Computed values

## Zn4Pt6Co2Si3 (No. 63)
PBE results
cell length a: 2.735 Å
b lattice parameter: 28.16 Å
cell length c: 11.68 Å

## Ti2MoN3 (I4/mmm)
PBEsol results
cell length a: 2.993 Å
cell length c: 12.70 Å
calculated density: 6.825 g cm⁻³
mean nearest-neighbor separation: 2.099 Å

## RhFe2ErGe2 (No. 65)
PBE results
cell length a: 5.142 Å
b lattice parameter: 9.557 Å
cell length c: 3.802 Å

## Ga4In2Se3S3, sheet, uniaxial ε = +6% along the shortest lattice translation
PBEsol results
cell length a: 3.962 Å
b lattice parameter: 19.14 Å
mean nearest-neighbor separation: 2.416 Å
thickness between the outermost atoms: 4.878 Å
longest Ga–neighbour distance in the first coordination sphere: 2.605 Å
lateral strain ε_lat (in-plane): -1.604 %